First-principles data

TM run on AgSrGe₃ (Fmm2) finished: density of states within about 0.4 eV of the Fermi energy = 0.271 states/eV per atom
r2SCAN run on Sc₆P₃TeSe₂ (C2/m) finished: density of states within about 0.4 eV of the Fermi energy = 0.404 states/eV per atom
MS-B86bl run on manganese (Pm-3n) finished: density of states within about 0.4 eV of the Fermi energy = 1.558 states/eV per atom
optB86b-vdW run on Co₆VMnSi₄ (C2/m), keeping the MnVCo₆Ga₄ lattice finished: density of states within about 0.4 eV of the Fermi energy = 0.783 states/eV per atom, spin polarization near the Fermi level = -0.13 %, maximum site-projected spin moment = 3.175 μ_B
PBEsol run on Al₂In₄N₅As (P3m1) finished: density of states within about 0.4 eV of the Fermi energy = 0.063 states/eV per atom
HSE06 run on Mn3GaN (P4/mmm) (remark: not the ground state) finished: density of states within about 0.4 eV of the Fermi energy = 0.326 states/eV per atom, maximum site-projected spin moment = 3.859 μ_B [lab value: Mn3GaN (cubic, Pm-3m): ordered moment 2.34 μB (for Mn, 4.2 K)]
TASK run on Cu₄MgP₂ (P4₂/mnm) finished: density of states within about 0.4 eV of the Fermi energy = 0.120 states/eV per atom
WC run on Ir₆CrTi (P4/mmm) finished: density of states within about 0.4 eV of the Fermi energy = 0.746 states/eV per atom, spin polarization near the Fermi level = 25.62 %, maximum site-projected spin moment = 1.033 μ_B